Simulation summary

Within SG4, ordered Hf0.5Ti0.5O2 (I-4m2) is found to have a V/N of 12.6 Å3/atom. Li4CdN2 (C2/m) was studied in PBE0-1/3, where its calculated minimum direct band gap equals 3.711 eV and its median energy of optical transitions equals 6.467 eV. InGa2B2P5 (R3m) was studied in r2SCAN (remark: doubtful), where its effective mass of electrons equals 0.32 m_0. Within r2SCAN, W6PtAl (Pm-3) is found to have a V/N of 15.6 Å3/atom.